First-principles data

Compound  Space group  Functional  Result
Tl8SeS7O24F8  No. 8  DFT-HSE06  calculated bandgap energy 5.50 eV
Sc2Ni2Hg  Cmmm  DFT-r2SCAN  magnetization M 0.00 μB per atom
Gd3InO6(21-31) surface  No. 148  DFT-r2SCAN  surface energy per unit area 1.25 J m⁻²
PbInO2  No. 166  DFT (LDA)  atomic volume 16.1 Å³ per atom